DFT results

Task: estimate the HSE result for LiK₂Rb₃As₂ (space group R3̄m, rhombohedral) (in the Rb₃K₂LiSb₂ lattice).
Answer: bulk modulus B 7 GPa

Q: What does GGA-PBEsol give for Al₂InLaO₆ (space group R32, rhombohedral)?
A: The electron effective mass is 0.34 m_e.